Simulation summary

## monoclinic strontium uranium phosphide (Sr2UP3) (C2/m, no. 12)
r2SCAN+rVV10 shifted to the HSE06 gap results
RI (long-wavelength limit): 3.18
ε_∞: 10.1
refractive index n (λ = 589 nm): 3.95
long-wavelength birefringence: 0.237
birefringence (λ = 589 nm): 0.341
direct absorption onset at α = 1 μm⁻¹: 1.62 eV

## monoclinic Ho3Si3O10F (P21/c, no. 14)
r2SCAN shifted to the HSE06 gap results
RI (long-wavelength limit): 1.72
ε_∞: 2.95
refractive index n (λ = 589 nm): 1.73
long-wavelength birefringence: 0.031
birefringence (λ = 589 nm): 0.032
reciprocal dispersive power: 70

## monoclinic cesium cerium silver selenide (Cs2CeAg2Se4) (C2/m, no. 12)
r2SCAN+rVV10 shifted to the HSE06 gap results
RI (long-wavelength limit): 2.51
ε_∞: 6.29
refractive index n (λ = 589 nm): 2.70
long-wavelength birefringence: 0.341
birefringence (λ = 589 nm): 0.438
direct absorption onset at α = 1 μm⁻¹: 1.49 eV

## CaCuScSeS2 (Cmcm)
r2SCAN shifted to the HSE06 gap results
RI (long-wavelength limit): 2.64
ε_∞: 6.96
refractive index n (λ = 589 nm): 2.90
long-wavelength birefringence: 0.154
birefringence (λ = 589 nm): 0.221
direct absorption onset at α = 1 μm⁻¹: 1.91 eV